Calculated properties

optB88-vdW predicts that FePb2SbO6 [P4/mmm] (at 4 GPa) has a net magnetic moment of 0.44 μB/atom.
WC predicts that ordered In<sub>0.875</sub>Al<sub>0.125</sub>As [Pmm2, #25] (+3% biaxial strain parallel to (001)) has a calculated band gap of 0.00 eV.
PET-OMat-S (machine-learned potential) predicts that In<sub>5</sub>C<sub>3</sub>N [P6<sub>3</sub>mc, #186] has an elastic constant C44 of 48.38 GPa.
PET-MAD-S 1.6 (machine-learned potential) gives Hg<sub>2</sub>Be<sub>3</sub>S<sub>4</sub>Se [R3m, #160] (remark: without LO-TO splitting) a highest zone-center phonon frequency of 626 cm-1.